- FeAs4 in C2221, Ge on As's site, site 8c at 0.22 0.48 0.7, in the growth that favours it most: r²SCAN with HSE06 band edges defect formation enthalpy with the Fermi energy at midgap 0.39 eV
- tetragonal rutile SnO2, substitutional gallium impurity at the tin site adjacent to a substitutional zinc impurity at the tin site (Ga_Sn–Zn_Sn): HSE06 (−2/−3) level relative to the valence band maximum 2.08 eV, (−2/−3) level's depth below the conduction band minimum 0.76 eV
- monoclinic BaSi2O5, hydrogen interstitial defect (H_i): r²SCAN with HSE06 band edges (+1/−1) level relative to the valence band maximum 4.40 eV, (+1/−1) level's depth below the conduction band minimum 2.18 eV
- β-Ga2O3 in C2/m, Se on O's site, site 4i at 0.16 0 0.61: r²SCAN with HSE06 band edges (remark: further charges may be stable) ZPL energy for electron capture by the +2 charge state 2.49 eV, structural relaxation energy after a defect of charge +2 captures an electron 2.19 eV, mean phonon energy ħω for electron capture at q = +2 39 meV, HR factor S, lower limit (e⁻ capture, charge state +2) 56.3, classical barrier for nonradiative electron capture in the +2 charge state 0.01 eV
- Ba4Sc3O10 in I4/mmm, (103) surface, ending in O over ScO and O: r²SCAN work function Φ 5.22 eV
- LaPd4Sb in Cmmm, (110) surface, ending in LaPd over Pd: r²SCAN work function Φ 3.22 eV
- MoS2 in P6_3/mmc, hexagonal, vacancy-mediated nitrogen diffusion on the sulfur sublattice, bulk 2H, +1 charge state: r²SCAN (remark: In r2SCAN, at the highest saddle, a mostly empty level lies below the host's valence edge, so the defect may not quite hold this charge there) migration barrier in the (0 0 1) plane 3.34 eV, highest transition-state energy among solute hops 3.34 eV
- BeSiAsP in I2_12_12_1, orthorhombic, substitutional lithium impurity at the beryllium site (Li_Be): r²SCAN with HSE06 band edges (0/−1) level relative to the valence band maximum 0.07 eV, (0/−1) level's depth below the conduction band minimum 1.46 eV
- rutile TiO2 in P4_2/mnm, tetragonal, substitutional palladium impurity at the titanium site (Pd_Ti): DD-RSH-CAM (remark: further charges may be stable) (0/−1) level relative to the valence band maximum 2.03 eV, (0/−1) level's depth below the conduction band minimum 2.04 eV, (−1/−2) level relative to the valence band maximum 2.17 eV, (−1/−2) level's depth below the conduction band minimum 1.90 eV, (−2/−3) level relative to the valence band maximum 3.76 eV, (−2/−3) level's depth below the conduction band minimum 0.31 eV
- tetragonal KHF2, substitutional chlorine impurity at the fluorine site (Cl_F): DD-RSH-CAM (+2/0) level relative to the valence band maximum 5.00 eV, (+2/0) level's depth below the conduction band minimum 9.03 eV
- Ba2CaUO6 in C2/m, monoclinic, small hole polaron: r²SCAN polaron binding energy 0.39 eV, energy level above the valence band maximum 1.02 eV, lattice distortion energy 0.63 eV
- ordered In0.2Al0.8Sb(010) in Imm2, orthorhombic, AlSb-terminated, with AlSb and InSb beneath: r²SCAN+rVV10 surface energy σ 0.75 J/m^2
- ordered Mg0.6Hg0.4Se(100) in I-4m2, tetragonal, Mg3Hg2Se5-terminated, with Mg3Hg2Se5 beneath: r²SCAN+rVV10 surface energy σ 0.49 J/m^2
- Lu2Cr2C3 in C2/m, (001) surface, ending in Lu over C: r²SCAN work function Φ 2.98 eV
- MgZrN2 in I4_1/amd, tetragonal, substitutional aluminum impurity at the magnesium site (Al_Mg): HSE06 (+1/0) level relative to the valence band maximum 1.60 eV, (+1/0) level's depth below the conduction band minimum 0.00 eV
- ordered MgSnAs1.5P0.5 in C2, monoclinic, vacant magnesium site (Va_Mg): r²SCAN+rVV10 with HSE06 band edges zero-phonon line for hole capture in charge state -1 0.81 eV, reorganization energy for hole capture by the q = -1 defect 0.25 eV, photoluminescence peak energy for radiative recombination of a valence-band hole with the defect in charge state -1 0.56 eV, emission FWHM at 300 K for hole capture in charge state -1 0.27 eV
- Ca4(CN2)N2 in Pnma, orthorhombic, vacant calcium site (Va_Ca), Wyckoff site 4c, atomic coordinates 0.38, 0.25, 0.88: r²SCAN with HSE06 band edges emission FWHM at 300 K for electron capture in charge state -1 0.44 eV
- Y5Mg24(100) in I-43m, cubic, terminated by a half layer of Mg, with 4 Mg beneath: r²SCAN work function Φ 3.49 eV
- wurtzite MgSe in P63mc, F on Se's site: r²SCAN+rVV10 with HSE06 band edges zero-phonon line for hole capture in charge state 0 2.86 eV, reorganization energy for hole capture by the q = 0 defect 0.91 eV, mean phonon energy Eph for capture of a hole by the 0 charge state 29 meV, lower limit on the Huang–Rhys factor for hole capture by a center of charge 0 31.1, classical barrier for nonradiative hole capture in charge state 0 1.05 eV, photoluminescence peak energy for radiative recombination of a valence-band hole with the defect in charge state 0 1.95 eV
- hexagonal perovskite BaVS3(10-10), BaS-terminated, with 2 S beneath: r²SCAN average surface stress (fxx + fyy)/2 (positive in tension) 0.6 N/m
- TaPt2 in Cmcm, orthorhombic, neutral vacant platinum site (Va_Pt), Pt-rich limit: r²SCAN unrelaxed E_form 2.56 eV, ΔM_tot 0.0 μB
- β-Mo2N, neutral vacant nitrogen site (Va_N), N-rich limit: r²SCAN defect formation enthalpy ΔHf 0.47 eV
- InF2(111) in C2/c, monoclinic, F-terminated, with F beneath, from the bulk band edges: HSE06 CBM depth below vacuum 3.60 eV
- brannerite-type MgV2O6(010) in C2/m, monoclinic, MgV2O6-terminated, with MgV2O6 beneath: r²SCAN average surface stress (fxx + fyy)/2 (positive in tension) 1.2 N/m
- Ba2LaSbO6(01-12) in R-3, rhombohedral, O-terminated, with 2 Ba beneath, from the bulk band edges: r²SCAN E_vac − E_VBM 4.27 eV
- GaP in F-43m, Si migration by the interstitial mechanism, zinc-blende, charge +2: HSE06 migration barrier in all three dimensions 1.03 eV
- Li5TaO5 in C2/m, (010) surface, ending in Li5TaO5 over Li5TaO5: r²SCAN Ta surface-atom displacement along the outward normal, referenced to the slab center -0.15 Å
- ScNbO4 in Pnc2, orthorhombic, native niobium interstitial (Nb_i): HSE06 (remark: further charges may be stable) (+5/+4) level relative to the valence band maximum 2.83 eV, (+5/+4) level's depth below the conduction band minimum 2.09 eV, (+4/+3) level relative to the valence band maximum 2.87 eV, (+4/+3) level's depth below the conduction band minimum 2.05 eV, (+3/+1) level relative to the valence band maximum 3.57 eV, (+3/+1) level's depth below the conduction band minimum 1.35 eV
- Sn2SiS4 in P21/c, (010) surface, ending in S over S and S, from the bulk band edges: r²SCAN+rVV10 E_vac − E_VBM 6.01 eV
- Sn0.857W0.143S2 in P-3m1, trigonal, randomly mixed alloy: r²SCAN+rVV10 V/N 22.7 Å³ per atom
- BaSb2O6 in P-31m, trigonal, native oxygen interstitial (O_i), under the most favorable growth conditions for the defect: r²SCAN with HSE06 band edges formation energy E_f of the defect with charge +4 for a Fermi level at the top of the valence band 0.06 eV, formation energy E_f of the defect with charge +3 for a Fermi level at the top of the valence band -0.27 eV, formation energy E_f of the defect with charge +1 for a Fermi level at the top of the valence band 0.94 eV, formation energy E_f of the defect with charge 0 for a Fermi level at the top of the valence band 2.63 eV, formation energy E_f of the defect with charge -1 for a Fermi level at the top of the valence band 6.46 eV, formation energy E_f of the defect with charge -2 for a Fermi level at the top of the valence band 9.98 eV
- HfO2 in Pca21, Gd on Hf's site: DD-RSH-CAM ZPL energy for electron capture by the 0 charge state 5.71 eV, structural relaxation energy after a defect of charge 0 captures an electron 1.31 eV, mean phonon energy ħω for electron capture at q = 0 49 meV, HR factor S, lower limit (e⁻ capture, charge state 0) 26.8, classical barrier for nonradiative electron capture in the 0 charge state 3.70 eV, free-to-bound emission peak (radiative electron capture, initial q = 0) 4.40 eV